Calculated properties

crystal; space group; functional; theoretical Eg (direct) [eV]
LiNb6Cl19; Pmma; hybrid DFT (HSE06); 1.68
ScI3; R-3; hybrid DFT (HSE06); 3.29